DFT results

DFT-r2SCAN run on Y₂MgTe₄ [P-6m2, no. 187], biaxially strained by +1% in the (0001) plane finished: hole eff. mass (directional harmonic avg.) = 0.772 m_0, energy relative to the unstrained structure = 1.514 meV per atom, direction-averaged in-plane stress σ_ip (positive for tension) = 0.603 GPa